{"formula": "amorphous Ga-Zn oxide (Ga:Zn = 1:1)", "case": "Zn atom (neighbours O at 1.93, 2.02 and 2.02 Å; nearest metal Zn at 2.65 Å; 1.85 Å from the defect) at an O vacancy holding one H (charge 0; as H on metal; the missing O was bonded to 1 Ga and 3 Zn; nearest metals Zn at 1.8 Å, Ga at 1.9 Å, Zn at 1.9 Å, Zn at 2.0 Å and Zn at 3.7 Å)", "xc": "HSE06 on r2SCAN geometries", "remark": "not checked against measurements; a learned potential made the glass; it may ionize in a larger cell; the isotropic part lacks core polarization; this form is never the stable one in HSE06", "isotropic ⁶⁷Zn hyperfine coupling constant [MHz]": 376, "zinc-67 principal hyperfine parameter A of smallest magnitude [MHz]": 364, "intermediate-magnitude principal value of the ⁶⁷Zn hyperfine tensor [MHz]": 365, "largest-magnitude principal value of the ⁶⁷Zn hyperfine tensor [MHz]": 400}
{"formula": "am-InGaZnO4", "case": "Zn atom (neighbours O at 1.94, 1.98, 2.14 and 2.19 Å; nearest metal Ga at 2.70 Å; 6.2 Å from the defect) at an O vacancy holding one H (charge 0; as H on metal; the missing O was bonded to 1 In, 2 Ga and 1 Zn; nearest metals Ga at 1.8 Å, Zn at 2.1 Å, In at 2.3 Å, Ga at 2.4 Å and In at 3.3 Å)", "xc": "r2SCAN meta-GGA", "remark": "not checked against measurements; a learned potential made the glass; it may ionize in a larger cell; the isotropic part lacks core polarization; this form is never the stable one in HSE06", "isotropic ⁶⁷Zn hyperfine coupling constant [MHz]": 141, "zinc-67 principal hyperfine parameter A of smallest magnitude [MHz]": 134, "intermediate-magnitude principal value of the ⁶⁷Zn hyperfine tensor [MHz]": 137, "largest-magnitude principal value of the ⁶⁷Zn hyperfine tensor [MHz]": 154}
{"formula": "amorphous Ga-Zn oxide (Ga:Zn = 1:5)", "case": "Zn atom (neighbours O at 1.95, 2.01, 2.03 and 2.15 Å; nearest metal Zn at 2.73 Å; 5.11 Å from the defect) at an O vacancy holding one H (charge 0; as H on metal; the missing O was bonded to 2 Ga and 1 Zn; nearest metals Ga at 1.7 Å, Zn at 2.0 Å, Ga at 2.9 Å, Zn at 3.0 Å and Zn at 3.3 Å)", "xc": "r2SCAN meta-GGA", "remark": "not checked against measurements; a learned potential made the glass; it may ionize in a larger cell; the isotropic part lacks core polarization; this form is never the stable one in HSE06", "isotropic ⁶⁷Zn hyperfine coupling constant [MHz]": 16.7, "zinc-67 principal hyperfine parameter A of smallest magnitude [MHz]": 16.3, "intermediate-magnitude principal value of the ⁶⁷Zn hyperfine tensor [MHz]": 16.4, "largest-magnitude principal value of the ⁶⁷Zn hyperfine tensor [MHz]": 17.4}